DFT results

formula, symmetry, method, result, experiment
4H-SiC, -, hybrid DFT (HSE06), bulk modulus 233 GPa, "bulk modulus = 220 GPa (4H, 300 K)"
NpSe2, P4/nmm, r²SCAN+SOC, net spin moment 1.24 μB/atom, -